## atomic H adsorbed on amorphous Si3N4 with 4.3 F and 4.3 NH per nm², at an adsorbate coverage of 0.86 per square nanometre
r2SCAN+rVV10 results
remark: one small patch, and a learned potential made the glass; the surface is metastable, as it has a lower form
shortest H-N bond length between adsorbate and surface: 1.02 Å